Calculated properties

We ran PBEsol on r²SCAN+rVV10 geometries on a substrate-free ZrO<sub>2</sub> film with a thickness of 6 cation layers, cut parallel to the (001) plane of the polar Pca21 crystal (polar axis [001], 2 H<sub>2</sub>O added to each side of the 27 Å² surface cell, positive and negative refer to the as-cut polarization) (remark: not checked against measurements; the film left that phase as it relaxed, and what it became depends on the search; sensitive to the arrangement of H) and found that its vacuum level (VL) offset of the +P face with respect to the −P face is -0.34 eV.

When a free-standing (111) film of 5 cation layers cut from polar orthorhombic (Pca21) Hf0.5Zr0.5O2 (polar axis c, Hf and Zr in alternate planes, with 4 H2O taken up on each face per 45 Å² cell) is calculated with r²SCAN+rVV10 (remark: not checked against measurements; some molecules are loosely bound and turn easily; sensitive to the arrangement of H), the vacuum level (VL) offset of the +P face with respect to the −P face is -1.45 eV and the ionization potential change ΔI compared with the bare slab (bulk valence band top to vacuum level, both faces averaged) is -1.43 eV.

We ran r²SCAN on r²SCAN+rVV10 geometries on a substrate-free HfO<sub>2</sub> film with a thickness of 8 cation layers, cut parallel to the (101) plane of the polar Pca21 crystal (bulk P along [001], 3 surface oxygen per face per 36 Å² cell replaced, each by 2 fluorine atoms) (remark: not checked against measurements; it may have no barrier to the lower form; only metastable) and found that its vacuum level (VL) offset of the +P face with respect to the −P face is -1.59 eV.